Calculated properties

## Sc₄Hf₄Zr (C2/m, #12)
r²SCAN results
average volume per atom: 23.3 A^3/atom

## Zn₂Fe₇O₁₂ (I4₁/amd, #141)
HSE results
computed direct gap Eg^dir: 2.44 eV

## Ni₈Al (I4/mmm, #139)
r²SCAN results
Im ε_inter at ħω = 0.5 eV: 86
Im ε_inter at ħω = 0.75 eV: 45
Im ε_inter at ħω = 1 eV: 38
Im ε_inter at ħω = 1.25 eV: 35
Im ε_inter at ħω = 1.5 eV: 27
Im ε_inter at ħω = 2 eV: 21

## Cs₂V₂O₅ (C2/m, #12)
r2SCAN+U results
net magnetization: 0.00 Bohr magnetons per atom

## AgIn₂AsSe₂ (I-4m2, #119)
HSE06+SOC results
minimum electron effective mass m*e,min over all directions: 0.064 m0
largest principal electron effective mass: 0.078 m0
me* (DOS): 0.062 m0
Nc at 300 K: 3.9e+17 cm⁻³
hole effective mass: 0.60 m0
mh* in the lightest direction: 0.53 m0

## Th₆TcPb₂ (P-62m, #189)
r²SCAN results
Pb 6s orbital occupancy per atom: 1.4
mean energy of the filled lead 6s states measured from the Fermi level: -8.75 eV
Pb 6p orbital occupancy per atom: 2.7
mean energy of the filled lead 6p states measured from the Fermi level: -2.09 eV

## C₉H₇NO₂ (P2₁, #4)
r2SCAN+rVV10 results
computed band gap: 2.88 eV

## MgFeIr₆ (P4/mmm, #123)
r²SCAN results
11 component of the elastic stiffness tensor in Voigt notation: 386 GPa
12 component of the elastic stiffness tensor in Voigt notation: 228 GPa
13 component of the elastic stiffness tensor in Voigt notation: 222 GPa
33 component of the elastic stiffness tensor in Voigt notation: 397 GPa
44 component of the elastic stiffness tensor in Voigt notation: 175 GPa
66 component of the elastic stiffness tensor in Voigt notation: 183 GPa

## Ta₇Ir₆B₈ (P6/m, #175)
r²SCAN results
DOS(EF) (with SOC): 0.34 per eV per atom
atomisation energy per atom including spin-orbit effects: 7.39 eV per atom

## LaPdSn₃ (I4mm, #107)
r²SCAN results
bandwidth of hyperbolic dispersion: 0.00 eV
average interband contribution to Im(ε) in the 800–2500 nm range: 39

## TlAgSnS₃ (Pnma, #62)
r²SCAN results
computed band gap: 1.02 eV

## ordered BiTe₀.₅S₂.₅ (Cmcm, #63)
HSE results
computed direct gap Eg^dir: 0.77 eV
computed band gap including spin-orbit coupling: 0.61 eV
computed Eg^dir (with SOC): 0.71 eV

## Mg6RhIn (R-3m)
r²SCAN results
density of states at the Fermi level: 0.35 per eV per atom

## WMn₃B₄ (Pm, #6)
r²SCAN results
W atomic magnetic moment μ(W): -0.04 Bohr magnetons

## SrCoN₃ (C2/m, #12)
r²SCAN results
avg. Bader vol. (Sr): 19.0 Å3
avg. Bader vol. (Co): 15.6 Å3
avg. Bader vol. (N): 16.0 Å3

## Li₄Tm₃ScSe₈ (R-3m, #166)
r²SCAN results
mn* parallel to the (001) plane: 0.58 m0
electron effective mass along the c axis: 0.83 m0

## Cs₄K₂CuSi₂O₈ (P4₂/mnm, #136)
r²SCAN results
saturation magnetisation μ_0M_s: 0.035 T

## In₄SnSe₈ (R3m, #160)
r2SCAN+rVV10 results
average volume per atom: 26.9 A^3/atom

## Sb(N3)3 (P-1)
r2SCAN+rVV10 results
heat of formation: 0.57 eV per atom

## BaPt₃Ga₂ (P6/mmm, #191)
r²SCAN results
reflectivity for light of wavelength 450 nm: 58 %
reflectivity for light of wavelength 550 nm: 63 %
reflectivity for light of wavelength 633 nm: 68 %
reflectivity for light of wavelength 650 nm: 68 %

## CrSiTe3 (R-3)
r2SCAN+rVV10 results
11 component of the elastic stiffness tensor in Voigt notation: 103 GPa
12 component of the elastic stiffness tensor in Voigt notation: 24.0 GPa
13 component of the elastic stiffness tensor in Voigt notation: 11.9 GPa
33 component of the elastic stiffness tensor in Voigt notation: 28.6 GPa
44 component of the elastic stiffness tensor in Voigt notation: 9.4 GPa
14 component of the elastic stiffness tensor in Voigt notation: -0.1 GPa

## La₇Pt₂Zn (P4/mbm, #127)
r²SCAN results
mean Bader charge on lanthanum atoms: 0.79 e
mean Bader charge on platinum atoms: -2.02 e
mean Bader charge on zinc atoms: -1.52 e

## RbBeCl₃ (C2/m, #12)
r2SCAN+rVV10 results
hole band mass in a direction inclined at 17° to [001]: 3.8 m0
effective hole mass parallel to b: 4.7 m0
m* of holes at 17° from the normal to (100): 10 m0

## Y3Ir (Pnma)
r²SCAN results
44 component of the elastic stiffness tensor in Voigt notation: 8.3 GPa
55 component of the elastic stiffness tensor in Voigt notation: 34.2 GPa
66 component of the elastic stiffness tensor in Voigt notation: 34.1 GPa